- KGaSnSe4 [I222]: PBEsol volume 30 Å³/atom